Simulation summary

ZrO2(-111) (monoclinic, fluorinated surface, 18.0 F/nm²), reaction Zr* + 4 F* + 2 Zn(C2H5)2(g) → Zr vacancy + ZrF2(C2H5)2(g) + 2 ZnF(C2H5)(g) at a top Zr atom (originally bonded to 6 F; already out on the surface, 6.4 Å from its lattice site), in a rebuilt form of the surface, 1.33 nm² cell by ωB97M-V//r2SCAN+rVV10 (remark: r2SCAN+rVV10 missed its lab check on which materials etch; the surface has many rebuilt forms, and lower ones may exist; the surface is metastable, as it has a lower form) -> ΔE_rxn per atom removed (overall reaction) 4.94 eV
Ru2Al3 (space group I4/mmm), P interstitial defect (P_i), under 1 bar of P2, if no compound forms by r²SCAN (remark: not checked against measurements) -> log₁₀ solubility of P (P/host atomic ratio) at 100 °C -28.3, log₁₀ solubility of P (P/host atomic ratio) at 400 °C -18.1, log₁₀ solubility of P (P/host atomic ratio) at 800 °C -13.3
cubic SrTiO3 (Pm-3m) doped with Si on 3.7% of the Ti sites (6.2×10²⁰ cm⁻³), periodic array of neutral dopants, at the undoped r2SCAN lattice, no spin-orbit coupling by LAK on r2SCAN geometries (remark: not checked against measurements) -> number of mobile carriers per dopant in the bands of the host 0.00
amorphous indium-zinc oxide (1:5 In:Zn), O atom (bonded to 1 In and 3 Zn at 1.94 to 2.06 Å), defect-free, quenched sample 4 by LAK on r2SCAN geometries (remark: such values missed their lab check; a learned potential made the glass) -> ¹⁷O quadrupole coupling constant (C_Q) 1.37 MHz